Computed values

C2PSbTi4 [P-6m2] / DFT (r2SCAN) / density of states within about 0.2 eV of the Fermi level 0.480 states/eV per atom
As2CuO2Y2Zn [P-4m2], under biaxial strain of +0.8% in the (110) plane / hybrid DFT (HSE06) / density of states within about 0.2 eV of the Fermi level 0.149 states/eV per atom / energy relative to the unstrained cell 1.083 meV/atom / mean in-plane stress, positive in tension 1.206 GPa